Computed values

GaAs [F4̄3m, #216], Tl_Ga at the (110) APB, laterally displaced from the ideal structure, net charge 0 e (e > 0) | r2SCAN (VASP) | Q_Bader(Tl), site nearest the fault plane: 0.2 e | closest thallium–gallium contact at the position nearest the plane of the fault: 2.542 Å | off-site shift Δr(Tl) at the site closest to the fault: 0.16 Å | net atomic charge of Tl from Bader analysis, far from the fault: 0.4 e | smallest thallium–arsenic separation well away from the fault: 2.633 Å | distance of the Tl atom from its ideal site in the bulk-like region far from the fault: 0.00 Å
Tl_i in a-SiN:H ([H] = 20 at.%), charge: +1, configurational average over supercells | r²SCAN (remark: the glass is a bond-switching model; the guest binds to a flaw of the glass in some cells) | Q_Bader(Tl) at the initial minimum of the migration path: 0.71 e | total magnetic moment in the initial state of migration: 0 Bohr magnetons | distance from Tl to its nearest atom at the start of migration: 2.58 Å | distortion energy of the amorphous matrix in the initial state of migration: 0.51 eV
GaP [F4̄3m, #216], Tl_Ga at the (110) APB, laterally displaced from the ideal structure, net charge 0 e (e > 0) | r2SCAN (VASP) | Q_Bader(Tl), site nearest the fault plane: 0.3 e | closest thallium–gallium contact at the position nearest the plane of the fault: 2.528 Å | off-site shift Δr(Tl) at the site closest to the fault: 0.13 Å | net atomic charge of Tl from Bader analysis, far from the fault: 0.5 e | smallest thallium–phosphorus separation well away from the fault: 2.537 Å | distance of the Tl atom from its ideal site in the bulk-like region far from the fault: 0.00 Å